Computed values

According to r2SCAN+rVV10, a full inhibitor layer of N,N-dimethylaniline (bound by PhNMe2 → C8H10N* + ½ H2) on bare Cu(111) (1.48 nm² cell, 2.0 molecules per nm²) (remark: this method missed its lab check on layers' densities and losses; the full layer is unfavourable at 200 °C and 100 Pa; this layer may not form) has a layer-averaged reaction energy per molecule of -0.29 eV and an energy change on re-adsorption of the most loosely bound inhibitor molecule of -0.28 eV.
According to RPBE//r2SCAN+rVV10, a full inhibitor layer of C6H6 (bound by C6H6 → C6H5* + ½ H2) on clean (110) facet of W (1.48 nm² supercell, coverage of 2.7 molecules/nm²) (remark: r2SCAN+rVV10 missed its lab check on layers' densities and losses) has a layer-averaged reaction energy per molecule of 0.14 eV and an energy change on re-adsorption of the most loosely bound inhibitor molecule of 0.69 eV.
At the optB88-vdW//r2SCAN+rVV10 level, a full inhibitor layer of pyrrole (bound by pyrrole → C4H4N* + ½ H2) on clean (110) facet of Mo (1.54 nm² supercell, coverage of 4.6 molecules/nm²) (remark: r2SCAN+rVV10 missed its lab check on layers' densities and losses; the full layer is unfavourable at 200 °C and 100 Pa) shows a layer-averaged reaction energy per molecule of -1.36 eV and an energy change on re-adsorption of the most loosely bound inhibitor molecule of -0.24 eV.
At the rev-vdW-DF2//r2SCAN+rVV10 level, a full inhibitor layer of ethanol (bound by EtOH → C2H5O* + H*, opening a bond of the surface) on amorphous Si₃N₄ with surface densities of 4.3 NH₂ and 4.3 NH per nm² (1.16 nm² supercell, coverage of 1.7 molecules/nm²) (remark: r2SCAN+rVV10 missed its lab check on layers' densities and losses; one more molecule would fit; one patch of a glass that a learned potential made; sensitive to the site; the slab has a lower form; this layer may not form) shows a layer-averaged reaction energy per molecule of -1.51 eV and an energy change on re-adsorption of the most loosely bound inhibitor molecule of -1.49 eV.
According to HSE06-D3(BJ)//r2SCAN+rVV10, a full inhibitor layer of hexamethyldisilazane (bound by SiMe3(NHSiMe3) + H* → SiC3H9* + SiC3H11N) on amorphous SiO2 with 4.1 OH per nm² (1.45 nm² cell, 2.8 molecules per nm²) (remark: r2SCAN+rVV10 missed its lab check on layers' densities and losses; one patch of a glass that a learned potential made; the slab has a lower form) has a layer-averaged reaction energy per molecule of -0.74 eV and an energy change on re-adsorption of the most loosely bound inhibitor molecule of -0.47 eV.
According to ωB97M-V//r2SCAN+rVV10, a full inhibitor layer of acetic acid (bound by AcOH + OH* → C2H3O2* + H2O) on a-HfO₂ with a surface OH coverage of 6.7 per nm² (1.19 nm² supercell, coverage of 6.7 molecules/nm²) (remark: r2SCAN+rVV10 missed its lab check on layers' densities and losses; one patch of a glass that a learned potential made) has a layer-averaged reaction energy per molecule of -0.40 eV and an energy change on re-adsorption of the most loosely bound inhibitor molecule of -0.18 eV.
According to optB88-vdW//r2SCAN+rVV10, a full inhibitor layer of benzotriazole (bound by benzotriazole → C6H4N3* + ½ H2) on bare (100) face of TiN (1.78 nm² supercell, coverage of 5.0 molecules/nm²) (remark: r2SCAN+rVV10 missed its lab check on layers' densities and losses; its electronic state is in doubt) has a layer-averaged reaction energy per molecule of -2.04 eV and an energy change on re-adsorption of the most loosely bound inhibitor molecule of -1.25 eV.